Compound, Symmetry, Functional, Result
C4H7Al3FN2O12P3, "P-1, #2", r2SCAN+rVV10, electron density of states mass 14 m_e; effective density of conduction states at 300 K 1.3e+21 per cm³; distance to the next conduction band 0.13 eV; hole density of states mass 19 m_e; effective density of valence states at 300 K 2.1e+21 per cm³; distance to the next valence band 0.23 eV
Ag13 Mg3, "P4mm, #99", DFT-r2SCAN, volume 17.4 Å³/atom
S6 Sr1 Y4, "Cmcm, #63", DFT-r2SCAN, absorption of a small sphere in water (400 to 700 nm) 7.7 μm²/μm³; absorption of a small sphere in water (700 to 1350 nm) 23 μm²/μm³
Sr2LaSbO6, R-3, DFT-r2SCAN, hole mass (in the ab plane) 3.4 m_e; hole mass (along c) 3.5 m_e